First-principles data

[r2SCAN+rVV10] CO adsorbed on hydroxylated m-HfO2(001), 7.6 bridging OH nm⁻², non-dissociative adsorption, θ = 0.95 nm⁻²: shortest bond from adsorbate C to surface Hf = 2.52 Å, largest C-O bond length change upon adsorption = -0.002 Å
[PBEsol ΔSCF on r2SCAN+rVV10 geometries] clean Ni(111) surface, surface Ni atom (bonded to 9 Ni; level with the surface's top heavy atom; one of 16 alike) (remark: its calibration, in a metal, may not carry over; about the mean of a spin-split line): Ni 2p3/2 core-level binding energy (CLBE, Fermi-level reference, aligned to one measured peak) = 851.74 eV